DFT results

product complex of the gas-phase protolysis Rh(C2H4)2(acac) + CH3OH → Rh(C2H4)2(CH3O) + Hacac, singlet; Hacac: acetylacetone (enol), acac: acetylacetonate by PW6B95-D3(BJ)//ωB97X-D3(BJ) (remark: not checked against measurements) => enthalpy at 298 K relative to the separated reactants 59.8 kJ/mol
MgAu2Ga in P63/mmc, r2SCAN structure by LAK + Boltzmann transport with a constant relaxation time (remark: the same calculation in r2SCAN missed its lab check on Hall coefficients for a constant mean free path; so anisotropic that a polycrystal's value can lie far from the mean) => ordinary weak-field Hall coefficient at 295 K (negative if electron-like) (field along a) 3.22 ×10⁻¹⁰ m³/C, ordinary weak-field Hall coefficient at 295 K (negative if electron-like) (field along c) 0.403 ×10⁻¹⁰ m³/C, ordinary weak-field Hall coefficient at 295 K (negative if electron-like) (averaged over directions) 2.28 ×10⁻¹⁰ m³/C
free pair of neutral bromine and technetium atoms, vs. Ecm, classical scattering on the repulsive part of V(r), lowest state found by scalar-relativistic MP2 (remark: not checked against measurements) => momentum-transfer cross section (at 100 eV) 4.59 Å², momentum-transfer cross section (at 300 eV) 2.95 Å², momentum-transfer cross section (at 1000 eV) 1.59 Å², momentum-transfer cross section (at 3000 eV) 0.835 Å²
amorphous InGaZnO4 (cooled at 3 K/ps), Zn atom (bonded to 4 O and 1 H; to 4 O without the defect; 1.77 Å from the defect) at an O vacancy holding one H (charge +1; as H on metal; the missing O was bonded to 1 In, 1 Ga and 2 Zn; nearest metals Zn at 1.7 Å, Zn at 1.8 Å, Ga at 2.1 Å, In at 3.0 Å and Zn at 3.2 Å) by LAK on r2SCAN geometries (remark: such values missed their lab check; a learned potential made the glass; includes a lasting rearrangement of the glass; the sign means little, as η is near 1) => quadrupole coupling C_Q of ⁶⁷Zn 10.8 MHz
an extra In atom in hydrogenated amorphous silicon, with 10% H, Fermi level at mid-gap by DD-PBE0 on r2SCAN geometries (remark: not checked against measurements; a learned potential made the glass; the cell was lower at charge 0, which isn't counted) => most stable charge state 1 e
tetragonal (P42/nmc) Hf₀.₅Zr₀.₅O₂ co-doped with Al on 6.25% and Y on 6.25% of the cation sites, with compensating vacancies on 3.12% of the O sites, zero pressure, one Hf₁₄Zr₁₄Al₂Y₂O₆₂ SQS by r2SCAN+rVV10 (remark: this method missed its lab check; the tetragonal cell is distorted, and is tetragonal only on average) => mean static permittivity (at fixed strain) 26.8, lowest principal static permittivity (at fixed strain) 23.7, middle principal static permittivity (at fixed strain) 26.3, highest principal static permittivity (at fixed strain) 30.4
otherwise H-passivated Si(001)-2×1 surface, reaction SiHCl3(g) → SiHCl2* + Cl* (dissociative adsorption; SiHCl2 goes to the Ge atom and Cl to the Si atom) at neighbouring atoms of two dimers in one row (bare Si and bare Ge), A = 2.36 nm² per surface cell by RPBE//r2SCAN+rVV10 (remark: not checked against measurements) => adsorption energy before reaction (negative if bound) 0.25 eV, reaction energy (from the separated reactants to the product) -1.56 eV
neutral loss of PH₃ on electron ionization of gaseous Ru(CO)(PH₃) (products: Ru(CO)⁺ + PH₃ + 2 e⁻) by r2SCAN-D4//ωB97X-D3(BJ) (remark: not checked against measurements; a ground state's spin is unsure) => thermochemical threshold energy at 0 K 9.16 eV
bare rutile GeO2(110), etch step *Ge + *OH + HF(g) → *Ge-F + H2O(g) (HF turning OH into H2O; once the site has reacted with 1 HF), 1.07 nm² cell by r2SCAN+rVV10 (remark: not checked against measurements; sensitive to the slab's thickness) => adsorption energy before reaction (negative if bound) -0.65 eV, reaction energy (from the separated reactants to the separated products) 1.52 eV, reaction energy (from the separated reactants to the separated products, at the best site found) 0.26 eV, reaction energy (from the separated reactants to the adsorbed products, before desorption) -0.64 eV
atomic F adsorbed on Si-terminated tetragonal MoSi2(112) precovered with 12.1 F per nm², in-plane cell area 1.24 nm² by rev-vdW-DF2 (remark: the surface itself rearranges; the layer rearranges into a higher form than its reference, and a lower one may exist; may include a further rebuilding of the surface) => net Bader charge on the adsorbate -0.83 e, work function change on adsorption 0.16 eV, highest harmonic wavenumber of the adsorbate 657 cm-1
solid Sn(tBu)Cl3, molecular crystal, space group P21/m, Z = 2 in the primitive cell by rev-vdW-DF2 (remark: this method missed its lab check on differences between like compounds; this functional's sublimation energies depend on the pseudopotentials) => static sublimation energy (no vibrations) 87.9 kJ/mol, sublimation enthalpy at 298 K 83.4 kJ/mol, energy to separate the crystal into unrelaxed molecules 101.4 kJ/mol, energy change of a free molecule on relaxing from its shape in the crystal -13.6 kJ/mol
zinc-blende BP in No. 216, ruthenium substituting for boron (RuB), atoms exchanged with reservoirs of the pure elements by rev-vdW-DF2 with HSE06 band edges (remark: not checked against measurements) => formation energy with Fermi level in mid gap 3.08 eV, most stable charge with Fermi level in mid gap 1 e
bare Pt(111), inhibitor layer of 3-hexyne (bound by hexyne → C6H9* + ½ H2), 1.67 nm² cell by optB88-vdW//r2SCAN+rVV10 (remark: r2SCAN+rVV10 missed its lab check on layers' densities and losses) => saturation coverage (until sites run out or further molecules gain over 2.0 eV less than the first) 3.0 molecules per nm²
neutral Cl loss channel in DEA to gaseous ZnCl₂(AsH₃) leaving ZnCl(AsH₃)⁻ as a loosely bound complex by PBE0-D3(BJ)//ωB97X-D3(BJ) (remark: not checked against measurements) => thermochemical threshold energy at 0 K 2.40 eV
CHCHCHCHCH* → CHCHCCHCH* + H* on Ni(111) by harmonic transition-state theory on optB88-vdW//rev-vdW-DF2 (remark: the same calculation in rev-vdW-DF2 missed its lab check on barriers) => log10 of the forward rate constant in s⁻¹ (200 °C) 10.2, log10 of the forward rate constant in s⁻¹ (300 °C) 10.7, log10 of the forward rate constant in s⁻¹ (400 °C) 11.1, log10 of the backward rate constant in s⁻¹ (300 °C, per site at unit coverages) 8.1
cubic W in No. 229, helium interstitial at a 71° mixed dislocation with Burgers vector b = 1/2⟨111⟩, b = 1/2⟨111⟩, line direction ⟨111⟩, slip plane (110), defect spacing of 8.2 Å along the line by RPBE on PBEsol geometries (remark: the same calculation in r2SCAN missed its lab check) => binding energy to the dislocation (positive if they attract) 3.04 eV
gas-phase ligand-exchange reaction BBr₃ + Al(CH₃)₃ → BBr₂CH₃ + Al(CH₃)₂Br by PBE0-D3(BJ)//ωB97X-D3(BJ) (remark: not checked against measurements) => reaction enthalpy at 298 K -124.2 kJ/mol
diamond cubic Si in Fd-3m, B on Si's site next to interstitial C, charge 0, spin 1/2, about C2v symmetry, nucleus: Si with 4 Si at 2.34 to 2.36 Å, 3.37 Å from the atom with the most spin, mean of 4 alike by HSE (remark: the isotropic part lacks core polarization) => isotropic ²⁹Si hyperfine coupling a -30.5 MHz, axial ²⁹Si hyperfine coupling b (A∥ = a + 2b) -3.00 MHz
gaseous Ir(O2CH)2⁻, anion of: bis(formato)iridium by ωB97M-V//ωB97X-D3(BJ) (remark: a ground state's spin is unsure) => ground-state spin multiplicity 1
the first intermediate in the aqueous cleavage of the Si-O bond of Si(OH)F2-OSiH3 (a cluster model of SiO2) by water (helped by H2PO4⁻), 3 further explicit waters, etchant at 1 mol/L, associative path; at this point: adduct by ωB97M-V/SMD//B3LYP-D4 => Si-O Wiberg bond order (bond to the leaving group) 0.70, intrinsic atomic orbital charge on the central Si 1.98 e, intrinsic atomic orbital charge on the leaving O -1.03 e
amorphous Si₃N₄ film surface with NH₂ and NH site densities of 4.3 and 4.3 nm⁻², respectively, reaction N-H* + SiMe2Cl2 → N-SiMe2Cl* + HCl (SiMe2Cl2 = dichlorodimethylsilane), A = 1.16 nm² per cell by optB88-vdW//r2SCAN+rVV10 (remark: not checked against measurements; its edge-sharing tetrahedra may be unusually reactive; one patch of a glass that a learned potential made; other bonds change too; the slab has a lower form) => reaction energy (from the separated reactants to the separated products) -0.33 eV
amorphous In-Ga-Zn oxide (In:Ga:Zn = 4:2:3), O atom (bonded to 1 In, 1 Ga and 1 Zn; 3.68 Å from the defect) at interstitial H (charge -1; as a hydroxyl; nearest metals In at 2.3 Å, Zn at 2.5 Å, In at 2.6 Å, Zn at 2.8 Å and In at 2.9 Å) by r²SCAN (remark: not checked against measurements; a learned potential made the glass; metals trap two of the electrons, and in HSE06 such forms are almost never as stable as charge +1; includes a lasting rearrangement of the glass; without the cell's charged background, about 0.2 eV higher per unit of positive charge; with the core hole its sign may differ) => initial-state O 1s binding-energy shift (relative to its element's mean in the defect-free film) 0.10 eV, initial-state O 1s binding-energy shift (relative to the same atom without the defect) -0.16 eV
wurtzite Al0.67Sc0.33N with B on 2.08% of the cation sites, stress-free, one quasi-random Al31Sc16BN48 cell, uniform polarization reversal through the layered hexagonal structure by r2SCAN+rVV10 => spontaneous polarization (half the charge switched along c) 109.6 μC/cm², mean travel of the anions relative to the cations 1.033 Å, effective charge of an anion over its travel -3.02 e
aqueous Si-Si cleavage reaction between HCl and the Si(SiH₃)(OH)₂-SiH₃ cluster model of silicon, microsolvated by 3 additional H2O, c(preassociated etchant) = 1 mol/L, direct path without an adduct by LC-ωPBE-D3(BJ)/SMD//B3LYP-D4 (remark: this method missed its lab check) => Gibbs energy barrier at 25 °C (largest rise from the reactants or any minimum reached first) 119.4 kJ/mol, log10 of the Eyring rate per bond in s⁻¹ (25 °C, 1 mol/L of preassociated etchant) -8.1
the gas-phase reaction AsMe3 + NH3 → AsMe2(NH2) + CH4 by transition-state theory on ωB97M(2)//PBE0-D3(BJ) (remark: not checked against measurements; the barrier from the reactants' complex may be much higher) => log10 of the rate per molecule in s⁻¹ under 100 Pa of the co-reactant (200 °C) -25.9, log10 of the rate per molecule in s⁻¹ under 100 Pa of the co-reactant (300 °C) -20.8, log10 of the rate per molecule in s⁻¹ under 100 Pa of the co-reactant (400 °C) -17.1
a-InGaZnO (In:Ga:Zn = 5:1:3), 13 non-hydroxyl O atoms (those within 4 Å of the defect) at interstitial H (charge -1; as a hydroxyl; nearest metals Ga at 2.4 Å, Ga at 2.6 Å, Zn at 2.6 Å, In at 2.7 Å and In at 2.8 Å) by r²SCAN (remark: not checked against measurements; a learned potential made the glass; it may ionize in a larger cell; metals trap two of the electrons, and in HSE06 such forms are almost never as stable as charge +1; includes a lasting rearrangement of the glass; without the cell's charged background, about 0.2 eV higher per unit of positive charge) => mean initial-state O 1s binding-energy shift (relative to the same atoms without the defect) -0.08 eV
amorphous HfO2 with 6.7 OH per nm², surface Hf atom (bonded to 7 O; 2.5 Å below the adsorbate-free surface's top heavy atom) beside intact adsorbed ZrCp(NMe2)3, coverage 0.84 per nm² by r2SCAN+rVV10 (remark: one small patch, and a learned potential made the glass; a bond of the surface opens) => shortest bond length Hf-O 1.99 Å, longest bond length Hf-O 2.57 Å
bimolecular oxidative-addition reaction between IrCl(CO)₃(g) and H₂O(g) producing IrH(OH)Cl(CO)₃(g) by PW6B95-D3(BJ)//ωB97X-D3(BJ) (remark: the same calculation in ωB97M-V missed its lab check on transition metals' reaction enthalpies) => reaction enthalpy at 298 K 65.6 kJ/mol
gas-phase dissociation ZrCl2(NMe2) → ZrCl(NMe2) + Cl by r2SCAN-D4//ωB97X-D3(BJ) (remark: not checked against measurements; a ground state's spin is unsure) => bond dissociation energy at 0 K 5.42 eV
MnP-type PdSi in Pnma, averaged over orientations, single crystal with fully diffuse surfaces by r2SCAN + a Boltzmann size-effect model (remark: not checked against measurements; its bulk resistivity comes from a calculation that missed its lab check) => thin-film resistivity at 295 K (5 nm thick) 29.0 μΩ cm, thin-film resistivity at 295 K (10 nm thick) 22.2 μΩ cm, thin-film resistivity at 295 K (20 nm thick) 18.5 μΩ cm, thin-film resistivity at 295 K (50 nm thick) 16.5 μΩ cm
isolated Ru atom adsorbed on Cu(111) covered by two pseudomorphic Ni overlayers by transition-state theory on r2SCAN+rVV10 with PBEsol's prefactor (remark: not checked against measurements; the added element's arrangement is assumed; only a scale, as the barrier is under 3 kT) => rate per path of hopping in the easiest direction (250 °C) 2.9e+11 s⁻¹, rate per path of hopping in the easiest direction (400 °C) 4.8e+11 s⁻¹
gaseous Zr(OMe)3(SMe), name: (methanethiolato)trimethoxozirconium by r2SCAN-D4//ωB97X-D3(BJ) (remark: not checked against measurements; the ion is at best metastable) => anion vertical detachment energy 1.14 eV